First-principles data

With r²SCAN+rVV10, we obtain for a substrate-free Hf0.5Zr0.5O2 film 8 cation layers thick, cut parallel to the (110) plane of the monoclinic P21/c crystal (Hf and Zr in alternate planes, in-plane lattice relaxed, with areas as cut, bare) (remark: not checked against measurements; the k-mesh can miss a band edge) a bulk-referenced electron affinity (average of the two surfaces) of 1.88 eV. With r²SCAN on HSE06 geometries, we obtain for Os replacing Si in alpha-quartz SiO2 (space group P3_221) (charge +1, spin 1/2, about C2 symmetry, nucleus: O with 1 Si at 1.67 Å and 1 Os at 1.80 Å, 1.8 Å from the atom with the most spin, mean of 2 alike) an oxygen-17 quadrupole coupling constant (QCC) of -5.13 MHz and an atomic spin population (Voronoi partitioning) of 0.086 electrons.